Simulation summary

InCu7O4 (indium copper oxide) (C2/m), ε_biax = +0.75% in the (001) plane by r2SCAN meta-GGA => strain-induced change in total energy 0.191 meV atom⁻¹, avg. in-plane stress (+ = tension) 0.282 GPa
ordered InP0.6Sb0.4 (Cm), ε_biax = +2.4% in the (001) plane by MACE-MPA-0 (machine-learned potential) => strain-induced change in total energy 7.637 meV atom⁻¹, avg. in-plane stress (+ = tension) 1.666 GPa
ordered Ge0.1875Si0.8125 (Cm), uniaxially strained by +2% along [100] by SevenNet-0 (machine-learned potential) => strain-induced change in total energy 2.947 meV atom⁻¹, uniaxial normal stress (compression negative) 2.249 GPa
GaAlAsSb (Pmm2), uniaxially strained by -1% along [100] by DFT (PBE) => strain-induced change in total energy 0.813 meV atom⁻¹, uniaxial normal stress (compression negative) -0.923 GPa